DFT results

| Formula | Space group | Case | Method | Remark | b(⁹¹Zr) (axial hf coupling, A∥ = a + 2b) [MHz] |
|---|---|---|---|---|---|
| monoclinic ZrO2 | No. 14 | C_O–C_O, charge +1, spin 1/2, on the O site with 3 Zr at a mean 2.09 Å and the O site with 3 Zr at a mean 2.09 Å, about C1 symmetry, nucleus: Zr with 6 O at 2.06 to 2.22 Å and 1 C at 2.38 Å, 2.38 Å from the atom with the most spin | PBEsol on HSE06 geometries | hardly checked against measurements for such a metal; the orbital term is left out, and may be large; the isotropic part lacks core polarization | -2.75 |